Within B3LYP-D4/C-PCM with no outer waters, aqueous [Hf(C2H5NO2)(OH)2(H2O)3]²⁺ (distorted pentagonal bipyramidal, singlet, ligand bound by 2 carboxyl O, protonated at amine N; ligand, in any protonation state: glycinate) is found to have a shortest Hf–O(carboxyl) bond length of 2.320 Å, a Hf–O(ligand carboxyl) bond length (max.) of 2.346 Å, a minimum Hf–OH bond distance of 1.930 Å, a greatest hafnium–oxygen distance to coordinated OH⁻ of 2.002 Å, a min. Hf–water bond length of 2.238 Å and a d_max(Hf–OH2) of 2.282 Å.
Within B3LYP-D4/C-PCM with no outer waters, [Hf(C₂O₄)(OH)₂(H₂O)₃] in aqueous solution (pentagonal bipyramidal, singlet, ligand bound by 2 carboxyl O; ligand, in any protonation state: oxalate) is found to have a shortest Hf–O(carboxyl) bond length of 2.186 Å, a Hf–O(ligand carboxyl) bond length (max.) of 2.202 Å, a minimum Hf–OH bond distance of 1.991 Å, a greatest hafnium–oxygen distance to coordinated OH⁻ of 2.032 Å, a min. Hf–water bond length of 2.291 Å and a d_max(Hf–OH2) of 2.329 Å.